DFT results

According to PBEsol on HSE06 geometries, Rh on Hf's site in monoclinic HfO2 (P21/c) (charge 0, spin 1/2, about C1 symmetry, nucleus: Rh with 6 O at 1.91 to 2.17 Å, part of the defect and with the most spin) (remark: transition-metal guests' couplings missed their lab check; the orbital term is left out, and may be large) has a ¹⁰³Rh isotropic hyperfine coupling constant A<sub>iso</sub> of 20.8 MHz and an anisotropic ¹⁰³Rh hyperfine constant b (A∥ = a + 2b) of 19.3 MHz.
According to r2SCAN, an O atom (bonded to 1 Ga and 3 Zn; 3.21 Å from the defect) at an O vacancy holding two H (charge 0; as two H on metals; the missing O was bonded to 1 Ga and 3 Zn; nearest metals Ga at 1.6 Å, Zn at 2.1 Å, Zn at 2.2 Å, Zn at 3.0 Å and Zn at 3.5 Å) in amorphous Ga-Zn oxide (Ga:Zn = 1:5) (remark: such values missed their lab check; a learned potential made the glass; includes a lasting rearrangement of the glass) has a ¹⁷O quadrupole coupling constant (C_Q) of 2.88 MHz and an electric field gradient asymmetry parameter of 0.23.
According to r²SCAN ΔSCF on r²SCAN+rVV10 geometries, an O atom (bonded to H and C) of intact adsorbed acetylacetone (enol) on bare Si0.5Ge0.5(100), with buckled dimers (p(2×2)) (coverage 0.82 per nm²) (remark: one random arrangement of the alloy) has an O 1s core ionization energy (relative to the vacuum level of the surface with no adsorbate, calibrated using one experimental peak) of 537.01 eV.
According to RPBE//rev-vdW-DF2, SiHI2 adsorbed on Ni/Si-terminated NiSi(111) precovered with 8.6 CO per nm² (1.16 nm² cell) (remark: the same calculation in rev-vdW-DF2 missed its lab check on clean surfaces; the layer rearranges into a higher form than its reference, and a lower one may exist; an adsorbed state may be short-lived) has an E<sub>ads</sub> − E<sub>ads</sub>(clean surface), positive if weaker of 2.27 eV.